Simulation summary

formula; case; method; peak magnitude of the restoring force acting on the Se recoil [eV/Å]; height of the Se atom above its initial position when the force peaks [Å]; outgoing angle θ_out measured from the normal as the Se gets clear of the surface [degrees]; E∥ of Se as it clears the surface [eV]; slab KE as Se clears the surface [eV]; maximum atomic displacement in the slab as the Se atom clears the surface [Å]
two-dimensional WSe2 monolayer; recoil ejection of Se from the surface, kick 25° from the outward normal at a random open azimuth to the Se atom, which has 3 Se-W bonds to the surface and is outermost, 1.51 nm² cell at 0 K, one trajectory after a recoil of 6.472 eV; r2SCAN molecular dynamics; 3.73; 0.67; 32; 0.12; 0.51; 0.18